{"formula": "Bi2Fe2O7", "sg": "Fd-3m", "xc": "r2SCAN+U", "theoretical band gap of the insulating spin channel [eV]": 1.79}